We ran B2GP-PLYP-D3(BJ)//ωB97X-D3(BJ) on the reaction C6F12O(g) + e⁻ → (CF3)2CFCO⁺(g) + C2F5(g) + 2e⁻ (parent molecule: perfluoro(2-methyl-3-pentanone)) (remark: this method's mean absolute error is over its lab check's limit) and found that its thermochemical threshold at 0 K is 11.62 eV. We ran CCSD(T)//ωB97X-D3(BJ) on electron-induced dipolar dissociation (DD) of an isolated VBr molecule into V⁺ and Br⁻ (remark: not checked against measurements) and found that its thermochemical threshold at 0 K is 7.15 eV. When the gas-phase dissociative electron attachment e⁻ + SiMe(OH) → Si(OH) + CH3⁻ is calculated with PBE0-D3(BJ)//ωB97X-D3(BJ) (remark: not checked against measurements), the thermochemical threshold at 0 K is 3.14 eV. We ran r²SCAN-D4//ωB97X-D3(BJ) on the gas-phase dissociative ionization e⁻ + AuF → Au + F⁺ + 2 e⁻ (remark: not checked against measurements) and found that its thermochemical threshold at 0 K is 20.68 eV. When the gas-phase dissociative ionization e⁻ + GaMe(tBu) → GaMe⁺ + tBu + 2 e⁻ is calculated with CCSD(T)//ωB97X-D3(BJ) (remark: not checked against measurements), the thermochemical threshold at 0 K is 8.88 eV. When the gas-phase dissociative ionization e⁻ + Ta(OEt)3 → Ta(OEt)2⁺ + OEt + 2 e⁻ is calculated with ωB97M-V//ωB97X-D3(BJ) (remark: not checked against measurements; a ground state's spin is unsure; spin-contaminated; a structure keeps a stray imaginary mode), the thermochemical threshold at 0 K is 11.24 eV. We ran ωB97M-V//ωB97X-D3(BJ) on the gas-phase dissociative electron attachment e⁻ + CHF=CF → C2F2 + H⁻ (parent molecule: 1,2-difluorovinyl radical) (remark: not checked against measurements) and found that its thermochemical threshold at 0 K is 1.91 eV. We ran PBE0-D3(BJ)//ωB97X-D3(BJ) on dissociative ionization of gaseous AlCl2(NH2) into AlCl(NH2) + Cl⁺ + 2 e⁻ by electron impact (remark: not checked against measurements) and found that its thermochemical threshold at 0 K is 17.93 eV.